{"formula": "Ba3Al2O6", "sg": "I4/mmm", "xc": "rMGGAC", "mean electron mass [m_e]": 1.04}
{"formula": "Mg3CdZnSeTe4", "sg": "Cm", "xc": "r²SCAN", "mean electron mass [m_e]": 0.19}